Compound; Symmetry; Case; Functional; Remark; Axial ⁹¹Zr hyperfine coupling b (A∥ = a + 2b) [MHz]
monoclinic ZrO₂; P2₁/c, No. 14; O interstitial adjacent to interstitial H, charge 0, spin 1/2, about C1 symmetry, nucleus: Zr with 8 O at 2.06 to 2.36 Å, 4.26 Å from the atom with the most spin; DD-PBE0 on HSE06 geometries; "this charge is never the stable one; the isotropic part lacks core polarization"; -2.07